{"formula": "otherwise H-covered Si(001)-2×1", "case": "band of the bend of GeH bonded to three Si (2 modes per cell) at the reacting site before the step I* + H* → HI(g) (at facing atoms of two dimer rows (Si-I and Ge-H)), 2.4 nm² cell", "xc": "r²SCAN+rVV10", "remark": "not checked against measurements; this method's intensities are noisy on Si and Ge, and weak ones by twofold or more", "IR band intensity per simulation cell (electric field along the surface normal) [km/mol]": 0.4}
{"formula": "α-cristobalite SiO2(101) with 4.9 single silanols per nm²", "case": "band of the symmetric C-H stretch of CH3 bonded to Si (2 modes per cell) at the reacting site after the step O-H* + SiMe3Cl → O-SiMe2Cl* + CH4, 1.6 nm² cell", "xc": "DFT (PBEsol)", "remark": "not checked against measurements; the product may have lower forms", "IR band intensity per simulation cell (electric field along the surface normal) [km/mol]": 1.5}
{"formula": "(0001)-oriented β-Si3N4 with 6.0 NH2 and 6.0 NH surface species per nm²", "case": "band of the symmetric N-H stretch of NH2 bonded to Si (one mode per cell) at the reacting site after the step N-H* + MoF6 → N-MoF5* + HF, 1.5 nm² cell", "xc": "DFT (PBEsol)", "remark": "not checked against measurements; the product may have lower forms; rough, from few k-points", "integrated IR absorption intensity per cell, summed over both in-plane polarisations [km/mol]": 140}
{"formula": "HfO2(-111) (monoclinic, hydroxylated, terminal OH 2.3/nm², bridging OH 2.3/nm²)", "case": "band of the O-H stretch of OH bonded to two Hf (one mode per cell) at the reacting site after the step OH* + EtSH → SEt* + H2O, 1.3 nm² cell", "xc": "DFT (PBEsol)", "remark": "not checked against measurements; the product may have lower forms; rough, from few k-points", "integrated IR absorption intensity per cell, summed over both in-plane polarisations [km/mol]": 64}
{"formula": "Ge(100)-(2×1) with 0.5 ML OH and 0.5 ML H (one of each on every dimer, OH all on one side of the row)", "case": "band of the rock of CH3 bonded to N (the 3rd highest in wavenumber of 3 such; 6 modes per cell) at the reacting site after the step O-H* + Hf(NMe2)4 → O-Hf(NMe2)3* + HNMe2, 1.3 nm² cell", "xc": "rev-vdW-DF2", "remark": "not checked against measurements; the product may have lower forms", "IR band intensity per simulation cell (electric field along the surface normal) [km/mol]": 11}
{"formula": "amorphous Al2O3 with 7.2 OH per nm²", "case": "band of the Al-O stretch of OH bonded to Al (mixed with the bend of OH bonded to Al; motion of the slab's own bonds; the 2nd highest in wavenumber of 3 such; one mode per cell), 1.1 nm² cell", "xc": "DFT (PBEsol)", "remark": "not checked against measurements; one small patch, and a learned potential made the glass", "IR band intensity per simulation cell (electric field along the surface normal) [km/mol]": 0.6}